Calculated properties

Rh9Sb10 (space group C2/m) | DFT-PBE | magnetization M: 0.00 μB per atom
tetragonal ZrTiO$_{4}$ (space group I4$_{1}$/amd, tetragonal) | hybrid DFT (HSE06) | magnetization M: 0.00 μB per atom
trigonal Li$_{2}$SrMgP$_{2}$ (space group P3m1, trigonal) | DFT (r2SCAN) | magnetization M: 0.00 μB per atom
tetragonal Be$_{6}$C$_{2}$N (space group I4/mmm, tetragonal) | DFT (r2SCAN) | magnetization M: 0.00 μB per atom